| Formula | Symmetry | System | Theory | Remark | Result | observed |
|---|---|---|---|---|---|---|
| In₂GaP₂As | Imm2 | - | DFT (r2SCAN) | - | bulk elastic modulus 71 GPa | - |
| α-molybdenum ditelluride | - | - | rev-vdW-DF2 | - | cell length a 3.544 Å; c 14.15 Å; D_calc 7.579 g/cm3; nearest-neighbor distance averaged over all atoms 2.733 Å | a = 3.519, c = 13.964 Å (2H, slightly Te-deficient, MoTe2-x with x 0.01-0.1), density 7.7 g/cm³ (hexagonal, 298 K) |
| B2NAs | P-4m2 | -1% biaxial strain in the (110) plane | MACE-MPA-0+D3(BJ) (machine-learned potential) | doubtful: it relaxed to a cell whose proportions differ from the given one's by over 8% | volume 9.4 A^3/atom | - |
| ordered Cd₀.₇₅Zn₀.₂₅Te | P3m1 | - | PET-OMAD-S (machine-learned potential) | - | G_VRH 15.35 GPa; Hill-averaged Young's modulus 41.00 GPa; second-order elastic constant C11 61.53 GPa; second-order elastic constant C12 33.54 GPa; second-order elastic constant C13 27.00 GPa; second-order elastic constant C33 77.19 GPa | - |
| Fe (iron) | I4/mmm | +1.6% uniaxial strain parallel to [100] | DFT-PBEsol | - | density of states N(E) averaged over approximately E_F ± 0.4 eV 1.376 states/eV per atom; maximum local spin moment 1.571 μB | unstrained Fe (γ (fcc)): ordered moment 0.7 μB (for Fe, precipitates in fcc copper, 1.5-4.6 K, neutron diffraction) |
| MnCoNi6 | P4/mmm | - | MACE-MPA-0 (machine-learned potential) | - | second-order elastic constant C44 127.8 GPa; isotropic Poisson ratio (VRH) 0.280; longitudinal sound velocity v_l (polycrystalline) 6.171 km/s; v_t (polycrystal) 3.411 km/s; Debye temperature Θ_D from the average sound velocity 505.4 K | - |
| zinc-blende gallium(III) arsenide | F-43m | biaxial ε_∥ = -1.5%, (001) plane | SevenNet-0 (machine-learned potential) | - | total energy per atom referenced to zero strain 2.819 meV/atom; avg. in-plane stress (+ = tension) -1.274 GPa | - |
| zinc-blende aluminium phosphide | F-43m | +1.6% equibiaxial strain in (001), other strain components zero | DFT-PBE | - | minimum optical phonon frequency ω_min at the Γ point (imaginary modes negative) 410.5 cm^-1 | - |
| Pb₂In₂O₅ | Ima2 | - | SevenNet-0+D3(BJ) (machine-learned potential) | - | G_VRH 29.09 GPa; Hill-averaged Young's modulus 77.10 GPa; isotropic Poisson ratio (VRH) 0.325; longitudinal sound velocity v_l (polycrystalline) 3.709 km/s; v_t (polycrystal) 1.887 km/s; Debye temperature Θ_D from the average sound velocity 248.0 K | - |
| RuNi3Ge2Si2 | Pm | -2% biaxial strain in the (001) plane | DFT-PBEsol | - | density of states N(E) averaged over approximately E_F ± 0.2 eV 0.239 states/eV per atom; total energy per atom referenced to zero strain 9.927 meV/atom; avg. in-plane stress (+ = tension) -6.198 GPa | - |
| RbLaOSe | Pmm2 | - | DFT-PBEsol | - | volume 31.2 A^3/atom | - |
| Sr₂NbRuO₆ | C2/m | - | DFT-PBEsol | - | theoretical band gap 0.00 eV | - |
| AlBNP | P3m1 | - | rev-vdW-DF2 | - | density of states N(E) averaged over approximately E_F ± 0.2 eV 0.204 states/eV per atom | - |
| Ba2ZrNbO6 | P4/mmm | - | SevenNet-0 (machine-learned potential) | - | G_VRH 73.15 GPa; Hill-averaged Young's modulus 188.7 GPa; second-order elastic constant C11 243.6 GPa; second-order elastic constant C12 117.7 GPa; second-order elastic constant C13 87.33 GPa; second-order elastic constant C33 272.8 GPa | - |
| Pb4ICl7 | Pm | - | vdW-DF-cx | - | volume 27.2 A^3/atom | - |
| MgPb | Pmma | +1% uniaxial strain parallel to [010] | EAM (force field) | doubtful: it relaxed to a cell whose proportions differ from the given one's by over 8% | total energy per atom referenced to zero strain 0.266 meV/atom; applied uniaxial stress (σ > 0 for tension) 0.325 GPa | - |